Calculations on monoclinic Na2S2Zn (space group P2_1/c, monoclinic) with r2SCAN meta-GGA yield an electron effective mass m* of 0.28 m_e.
Calculations on monoclinic Al2Cl8Zn (space group C2/m, monoclinic) with r2SCAN+rVV10 yield an electron effective mass m* of 0.93 m_e.
Calculations on orthorhombic FKNb2O6Sr (space group Immm, orthorhombic) with r2SCAN meta-GGA yield a shear modulus of elasticity of 41.5 GPa, a modulus of elasticity in tension of 106 GPa, a Poisson's ratio σ of 0.27, a ρ of 4.27 g/cm³, a bulk modulus of 66.9 GPa and a universal anisotropy of 2.7.
With HSE06 hybrid DFT, we obtain for trigonal ClZr (space group P-3m1, trigonal) a calculated band gap Eg of 0.0 eV.
With r2SCAN meta-GGA, we obtain for orthorhombic La10NiSi5 (space group Fmm2, orthorhombic) a La 5d partial density of states at the Fermi level per eV per La atom of 0.78, a La 4f partial density of states at the Fermi level per eV per La atom of 0.066, a Ni 3d partial density of states at the Fermi level per eV per Ni atom of 0.28 and a Si 3p partial density of states at the Fermi level per eV per Si atom of 0.15.
With r2SCAN meta-GGA, we obtain for monoclinic Nb2RuSi2 (space group C2/m, monoclinic) a reflectivity (450 nm) of 54 %, a reflectivity (550 nm) of 56 %, a reflectivity (633 nm) of 56 % and a reflectivity (650 nm) of 56 %.
With r2SCAN meta-GGA, we obtain for Ir3Te4S2 (space group C2/m) an interband part of Im ε(ω) at a photon energy of 3 eV of 20 and an interband part of Im ε(ω) at a photon energy of 5 eV of 9.0.
Calculations on tetragonal Fe4TiV3 (space group P4/mmm, tetragonal) with r2SCAN meta-GGA yield a formation energy of -0.1 eV per atom.
With r2SCAN+rVV10, we obtain for monoclinic Cl2Cs2I4Ti (space group C2/m, monoclinic) an electron effective mass along b of 1.1 m_e, an effective electron mass at 16° to the a direction of 23 m_e and an effective electron mass at 16° to the ab-plane normal of 47 m_e.
With r2SCAN shifted to the HSE06 gap+SOC, we obtain for tetragonal ordered TlI0.5Br0.5 (space group P4/mmm, tetragonal) a real part of the refractive index at 589 nm with the electric field perpendicular to c of 2.64 and a c-axis refractive index at 589 nm of 2.62. In experiments on TlI0.5Br0.5 (phase not stated), the refractive index is 2.567 (at 589 nm).
Calculations on monoclinic O12V5 (space group P2_1/c, monoclinic) with r2SCAN+U yield a slope of ln(magnetic moment) vs. ln(volume) of -0.07 and a bulk modulus of 45.8 GPa.
Calculations on orthorhombic KHCO2 (space group Cmcm, orthorhombic) with r2SCAN meta-GGA yield a me* (DOS) of 2.1 m_e, an electron effective density of states (Nc) at 300 K of 7.4e+19 cm⁻³, a CB1–CB2 separation of 0.64 eV, a hole mass of 3.5 m_e, a hole density-of-states effective mass of 3.8 m_e and a Nv at 300 K of 1.8e+20 cm⁻³.
With r2SCAN+rVV10, we obtain for tetragonal Cl2RbTl (space group P4/mmm, tetragonal) an in-plane (ab) hole effective mass of 0.48 m_e and a m*h,∥c of 0.64 m_e.
Calculations on monoclinic C2H8Li2N8O8 (space group C2/c, monoclinic) with r2SCAN+rVV10 yield a B/G ratio of 2.43, a longitudinal wave speed cL of 5.36 km/s, a shear sound velocity of 2.76 km/s, a Debye sound velocity vD of 3.09 km/s, a TD of 447 K and a minimum lattice thermal conductivity of 1.4 W/m-K.
Calculations on V2W3Al (space group C2/m) with r2SCAN meta-GGA yield an interband part of Im ε(ω) at a photon energy of 0.5 eV of 95, an interband part of Im ε(ω) at a photon energy of 0.75 eV of 65, an interband part of Im ε(ω) at a photon energy of 1 eV of 47, an interband part of Im ε(ω) at a photon energy of 1.25 eV of 38, an interband part of Im ε(ω) at a photon energy of 1.5 eV of 35 and an interband part of Im ε(ω) at a photon energy of 2 eV of 27.
Calculations on tetragonal O5SSn2 (space group P-42_1c, tetragonal) with HSE06 hybrid DFT yield a calculated Eg^dir of 4.59 eV, a calculated band gap with SOC of 4.56 eV and a calculated smallest direct gap including spin–orbit coupling (SOC) of 4.56 eV.
With r2SCAN meta-GGA, we obtain for rhombohedral AgAlSe2 (space group R-3m, rhombohedral) an average atomic basin volume of silver from Bader analysis of 27.7 Å^3, an average atomic basin volume of aluminum from Bader analysis of 5.4 Å^3 and an average atomic basin volume of selenium from Bader analysis of 29.8 Å^3.
With r2SCAN+SOC, we obtain for cubic Fe4IrTi (space group F-43m, cubic) a μ₀M_spin of 1.51 T.
Calculations on cubic Ca3Cr2O12Ti3 (space group Ia-3d, cubic) with HSE06 hybrid DFT yield a maximum absolute site-projected moment within Cr spheres of 2.47 μB.
Calculations on orthorhombic FeNaO2 (space group Pna2_1, orthorhombic) with r2SCAN+U yield a number of 3d electrons per iron atom in filled states of 5.7, a Fe 3d-band center vs. VBM (occupied states) of -4.59 eV, a number of 2p electrons per oxygen atom in filled states of 5.2 and an O 2p-band center vs. VBM (occupied states) of -2.05 eV.
Calculations on monoclinic Cl2Eu2O7Ta2 (space group C2/m, monoclinic) with r2SCAN meta-GGA yield a Ta-site Vzz of 14.2 ×10²¹ V/m², an EFG asymmetry parameter η at the Ta site of 0.02, a size of the Ta NMR quadrupolar coupling CQ of 1087 MHz, a highest nuclear quadrupole resonance frequency of tantalum of 233 MHz, a Cl-site Vzz of 2.98 ×10²¹ V/m² and an EFG asymmetry parameter η at the Cl site of 0.63.
With r2SCAN meta-GGA, we obtain for tetragonal Ga2La5Sn (space group I4/mcm, tetragonal) a formation energy of -0.7 eV per atom.
With r2SCAN meta-GGA, we obtain for orthorhombic ordered SrMg0.5Zn1.5 (space group Fmmm, orthorhombic) an average atomic basin volume of strontium from Bader analysis of 21.9 Å^3, an average atomic basin volume of magnesium from Bader analysis of 18.2 Å^3 and an average atomic basin volume of zinc from Bader analysis of 33.6 Å^3.
With r2SCAN meta-GGA, we obtain for orthorhombic Ca3Pt2Zn9 (space group Immm, orthorhombic) a mean atoms-in-molecules (AIM) charge on Ca of 1.38 e, a mean atoms-in-molecules (AIM) charge on Pt of -1.27 e and a mean atoms-in-molecules (AIM) charge on Zn of -0.18 e.
With HSE06 hybrid DFT, we obtain for orthorhombic La2N5NbTa (space group Cmc2_1, orthorhombic) a calculated band gap Eg of 0.0 eV.
With r2SCAN meta-GGA, we obtain for tetragonal Ge2HfNi (space group P4/nmm, tetragonal) a size of the Ni NMR quadrupolar coupling CQ of 10.8 MHz and a highest nuclear quadrupole resonance frequency of nickel of 5.39 MHz.
Calculations on hexagonal Al3LuNi2 (space group P6/mmm, hexagonal) with r2SCAN meta-GGA yield a spectral width of the hyperbolic regime of 0.00 eV and an average interband ε₂ between 800 and 2500 nm of 39.
With r2SCAN meta-GGA, we obtain for cubic AlCuGaNi (space group F-43m, cubic) a Ni 3d partial density of states at the Fermi level per eV per Ni atom of 0.26, a Cu 3d partial density of states at the Fermi level per eV per Cu atom of 0.061, a Ga 4s partial density of states at the Fermi level per eV per Ga atom of 0.043, a Ga 4p partial density of states at the Fermi level per eV per Ga atom of 0.23 and an Al 3p partial density of states at the Fermi level per eV per Al atom of 0.17.
With r2SCAN meta-GGA, we obtain for monoclinic Au2La4PtRh (space group P2/m, monoclinic) an interband part of Im ε(ω) at a photon energy of 3 eV of 9.6 and an interband part of Im ε(ω) at a photon energy of 5 eV of 6.9.
Calculations on orthorhombic Ba2O5Sc2 (space group Pnma, orthorhombic) with HSE06 hybrid DFT yield a calculated Eg^dir of 4.16 eV and a calculated band gap with SOC of 4.16 eV.
Calculations on triclinic CaO6VY2 (space group P1, triclinic) with r2SCAN+U yield an energy above hull (E_hull) of 104 meV per atom and a ρ of 4.66 g/cm³.
With r2SCAN meta-GGA, we obtain for monoclinic Nb3Ta4W2 (space group C2/m, monoclinic) a DOS at the Fermi level of 1.04 per eV per atom.